Calculated properties

Formula  Space group  System  Theory  Remark  Density of electronic states g(E) within roughly 0.2 eV on either side of the Fermi level [states/eV per atom]
LaY5Al4  P4/mmm  (101) surface, 10.5 Å film  r2SCAN  doubtful  0.833
CrIrNi  P21/m  (010) surface, 10.4 Å film  PBEsol  -  0.982
TiV4Cr(010)  #12  6.2 Å thick layer  HSE06  -  0.863
BaAgGaGe2  #119  -  r2SCAN  -  0.251